Simulation summary

- (11-20) trigonal Na2ThF6 surface (P-31m), 11.3 Å slab: HSE12+SOC electron affinity 1.1 eV
- monoclinic Ir3Ni5Si8 (Cm), point defect Pt_Ir (6-fold site), 1/6 substitution: GGA-PBEsol substitution energy 0.1 eV